## Ta2As4O11 (#2)
r²SCAN results
shear modulus μ: 32 GPa
elastic modulus: 73 GPa

## hcp Ni
phonons alone in PBEsol, with the spins held in order, at 300 K results
phonon-limited electron MFP at 300 K: 57.4 nm
phonon-limited electrical resistivity at 300 K: 2.35 uOhm cm
experimental value: Ni (Fm-3m): resistivity = 6.84 μΩ cm (300 K, bulk)

## Ti3GeN2 (#194)
r2SCAN, from the Fermi surface results
average unscreened plasma frequency: 3.60 eV

## Pb2ZrTiO6 (#99)
r²SCAN results
volumetric mass density: 7.83 g/cc
energy relative to competing phases: 19 meV per atom
cohesive energy: 5.91 eV per atom

## Ti8CN2 (#12)
r²SCAN results
formation enthalpy: -0.92 eV per atom

## Zr3Tc2Ga (P4/mmm)
Meep, on r2SCAN results
wire-grid extinction ratio (ER) at λ = 365 nm: 41.7 dB
pass-axis transmittance of the wire grid at 365 nm: 64 %

## Nb2Ge (I4/mcm)
r²SCAN results
volumetric mass density: 8.40 g/cc
energy relative to competing phases: 85 meV per atom
cohesive energy: 6.01 eV per atom
DOS(EF): 0.62 per eV per atom

## Sb2TeS2 (R-3m)
HSE06+D3 results
theoretical Eg^dir: 1.21 eV
volumetric mass density: 5.65 g/cc
energy relative to competing phases: 115 meV per atom

## Ta5Mo4Fe (#166)
r²SCAN results
volume: 16.2 Å³/atom

## skippenite (Bi2TeSe2)
r2SCAN's bands fitted to HSE06's (with spin-orbit coupling) results
HSE06 band gap of the underlying bands, including spin–orbit coupling: 0.19 eV

## ordered GaTe0.25Se0.75 (#8)
r2SCAN+rVV10 results
min ω_opt(Γ): 54 cm-1
highest Γ-point phonon frequency including LO–TO splitting: 302 cm-1
cross-plane static permittivity εs: 6.48

## Pd4Au3 (#166)
PBEsol results
bulk modulus B0: 190 GPa

## Zr3AuS (#63)
Boltzmann equation in r2SCAN results
coherence fraction κC/(κP + κC) at 300 K from r2SCAN BTE calculations: 5.15 %
mean fractional phonon linewidth at T = 300 K from r²SCAN Boltzmann transport calculations: 1.81 %

## Li2GeN2 (#14)
r2SCANh results
theoretical electronic band gap: 4.20 eV

## NiGaAlO4 (#74)
Meep, on r2SCAN with the gap of HSE06 results
wire-grid extinction ratio (ER) at λ = 248 nm: 5.9 dB
pass-axis transmittance of the wire grid at 248 nm: 78 %

## Y2NiGaGe5 (#38)
PBEsol with the coupling to phonons results
linear specific heat coefficient: 12.22 mJ/(mol K²)

## Co4InAs3 (#187)
r2SCAN+rVV10 results
volumetric mass density: 8.32 g/cc
energy relative to competing phases: 132 meV per atom
cohesive energy: 4.03 eV per atom
DOS(EF): 0.46 per eV per atom

## NaGeBO4 (#82)
r²SCAN results
volume: 11.4 Å³/atom

## ZnSc2O4 spinel
r²SCAN results
largest eigenvalue of κ_lat (r2SCAN, phonon BTE, T = 300 K): 15.26 W/m·K

## zircon-type HfSiO4
PBEsol results
RMS radius of the self-trapped hole: 1.78 Å
hole self-trapping energy EST (polaron equations): 0.35 eV

## CsSbS2 (#14)
r2SCAN+rVV10 results
static εr: 16.6

## HfTi3N4 (Pm-3m)
G₀W₀@r2SCAN results
G0W0 quasiparticle lifetime of electrons 2 eV above the Fermi level: 2.4 fs
electron inelastic mean free path λ at 2 eV in the G0W0 approximation: 0.5 nm
electron inelastic mean free path λ at 5 eV in the G0W0 approximation: 0.272 nm
hot-hole lifetime at 2 eV (G0W0): 3.9 fs
inelastic scattering length of holes at 2 eV in the G0W0 approximation: 3.0 nm

## olivine LiMnPO4
r2SCAN+U results
volumetric mass density: 3.46 g/cc
energy relative to competing phases: -14 meV per atom
experimental value: density = 3.34 g/cm³ (lithiophilite)

## AgSe6Br2 (#2)
HSE06 results
remark: the magnetic order is undecided
largest atom-resolved magnetic moment: 0.26 Bohr magnetons
saturation magnetization: 0.00 T